Simulation summary

## CuFeBi [P4/nmm], +1.6% uniaxial strain along [001]
DFT (PBEsol) results
remark: doubtful
magnetocrystalline anisotropy (positive for an easy axis): -0.163 meV/atom
magnetocrystalline anisotropy per volume (positive for an easy axis): -1.540 MJ/m³

## ordered MnIr$_{2}$Ga$_{0.5}$Al$_{0.5}$ [P4/mmm]
DFT (PBEsol) results
remark: doubtful
magnetocrystalline anisotropy (positive for an easy axis): 0.038 meV/atom
magnetocrystalline anisotropy per volume (positive for an easy axis): 0.451 MJ/m³

## MnCoZn2 [I4/mmm], at 9 GPa
DFT (PBEsol) results
remark: doubtful
magnetocrystalline anisotropy (positive for an easy axis): 0.092 meV/atom

## MnTeS$_{2}$ [R-3m]
DFT-LDA results
remark: doubtful
magnetocrystalline anisotropy (positive for an easy axis): -0.172 meV/atom

## ScMnPb [P4/nmm]
DFT (PBEsol) results
remark: doubtful
magnetocrystalline anisotropy (positive for an easy axis): 0.970 meV/atom
magnetocrystalline anisotropy per volume (positive for an easy axis): 7.887 MJ/m³

## FePt$_{6}$Hg [P4/mmm]
DFT (PBEsol) results
remark: doubtful
magnetocrystalline anisotropy (positive for an easy axis): -0.003 meV/atom
magnetocrystalline anisotropy per volume (positive for an easy axis): -0.028 MJ/m³

## Co5Pt4Ni [Pmmm]
DFT (PBEsol) results
remark: doubtful
magnetocrystalline anisotropy (positive for an easy axis): 0.069 meV/atom

## Co4PdFe [Pmm2]
DFT-LDA results
remark: doubtful
magnetocrystalline anisotropy (positive for an easy axis): 0.007 meV/atom
magnetocrystalline anisotropy per volume (positive for an easy axis): 0.108 MJ/m³

## Mn2CoGe [P4/mmm], -3% biaxial strain in the (001) plane
DFT (PBEsol) results
remark: doubtful
magnetocrystalline anisotropy (positive for an easy axis): 0.025 meV/atom

## Co$_{4}$Pt$_{5}$Cu [P4/mmm], +2% biaxial strain in the (001) plane
DFT (PBEsol) results
remark: doubtful
magnetocrystalline anisotropy (positive for an easy axis): 0.231 meV/atom
magnetocrystalline anisotropy per volume (positive for an easy axis): 2.805 MJ/m³

## Co$_{2}$MnPd [P4/nmm]
DFT (PBEsol) results
remark: doubtful
magnetocrystalline anisotropy (positive for an easy axis): -0.106 meV/atom
magnetocrystalline anisotropy per volume (positive for an easy axis): -1.441 MJ/m³

## Mg$_{6}$MnAs$_{2}$ [P-62m], -1.5% uniaxial strain along [0001]
DFT (PBEsol) results
remark: doubtful: differences from other cells or methods may come from unequal k-meshes, smearings or other settings
magnetocrystalline anisotropy (positive for an easy axis): 0.005 meV/atom
magnetocrystalline anisotropy per volume (positive for an easy axis): 0.040 MJ/m³

## FePd$_{6}$Co [P4/mmm]
DFT (PBEsol) results
remark: doubtful
magnetocrystalline anisotropy (positive for an easy axis): -0.046 meV/atom
magnetocrystalline anisotropy per volume (positive for an easy axis): -0.527 MJ/m³

## Zr2FeIr [P4/mmm]
DFT (PBEsol) results
remark: doubtful
magnetocrystalline anisotropy (positive for an easy axis): -0.064 meV/atom
magnetocrystalline anisotropy per volume (positive for an easy axis): -0.616 MJ/m³

## RaMn$_{2}$Bi$_{2}$ [I4/mmm]
DFT (PBEsol) results
remark: not the ground state; doubtful
magnetocrystalline anisotropy (positive for an easy axis): 1.312 meV/atom
magnetocrystalline anisotropy per volume (positive for an easy axis): 7.380 MJ/m³

## CoPd$_{5}$ [P-6m2], +1.6% biaxial strain in the (0001) plane, other dimensions held
DFT (PBEsol) results
remark: doubtful
magnetocrystalline anisotropy (positive for an easy axis): 0.078 meV/atom
magnetocrystalline anisotropy per volume (positive for an easy axis): 0.862 MJ/m³